First-principles data

Calculations on an M-phase (P21/c) ZrO₂ (111) film with 5 layers of metal ions and vacuum on both sides (with 2 × (O replaced by NH) on each face per 49 Å² cell) with r2SCAN+rVV10 (remark: not checked against measurements; sensitive to the arrangement of H) yield a magnitude of the difference between its faces' vacuum levels of 0.00 eV and a change in ionisation energy from the bare film (from the bulk band edge, mean of both faces) of -0.91 eV.
Calculations on an M-phase (P21/c) Hf₀.₅Zr₀.₅O₂ (010) film with 6 layers of metal ions and vacuum on both sides (Hf and Zr in alternate planes, with 2 H2O taken up on each face per 27 Å² cell) with HSE06 on r2SCAN+rVV10 geometries (remark: not checked against measurements; sensitive to the arrangement of H) yield a magnitude of the difference between its faces' vacuum levels of 0.01 eV and a change in ionisation energy from the bare film (from the bulk band edge, mean of both faces) of -2.17 eV.
Calculations on an M-phase (P21/c) HfO₂ (1̄11) film with 3 layers of metal ions and vacuum on both sides (with 4 H2O taken up on each face per 44 Å² cell) with r2SCAN+rVV10 (remark: not checked against measurements; some molecules are loosely bound and turn easily; sensitive to the arrangement of H) yield a magnitude of the difference between its faces' vacuum levels of 0.03 eV and a change in ionisation energy from the bare film (from the bulk band edge, mean of both faces) of -1.81 eV.
With LDA on r2SCAN+rVV10 geometries, we obtain for brookite TiO₂(001) (Pbca, free-standing slab, 6 cation layers) (indexed on a 9.2 × 5.4 × 5.1 Å cell, with 1 H2O taken up on each face per 50 Å² cell) (remark: not checked against measurements; sensitive to the arrangement of H) a magnitude of the difference between its faces' vacuum levels of 0.00 eV.